DFT results

Task: estimate the r2SCAN+rVV10 result for Bi_W in free-standing monolayer 2H-WSe2 (remark: a lower bound, as the guest's own compounds aren't counted; not checked against measurements).
Answer: formation energy of the neutral defect (W-rich, Bi from solid Bi) 5.01 eV and formation energy of the neutral defect (Se-rich, Bi from solid Bi) 3.38 eV

Q: What does rev-vdW-DF2 give for oxygen occupying one sulfur site in a single layer of 2H-MoS2 in vacuum with both in-plane lattice constants expanded by 4% (remark: not checked against measurements)?
A: The charge-neutral formation energy with respect to O2 gas and α-sulfur is -0.89 eV.

Task: estimate the HSE06 result for substrate-free 1L 2H-MoTe2 containing an intralayer H interstitial (remark: not checked against measurements).
Answer: E^f[D^0] with H2(g) as the reservoir 0.65 eV